Calculated properties

With HSE06+D3, we obtain for carbon dioxide (Pbcn) a calculated bandgap of 8.35 eV.

With PBEsol+DMFT, we obtain for L10 FePt (P4/mmm) (+1.5% shear strain between [110] and [001]) a calculated bandgap of 0.00 eV.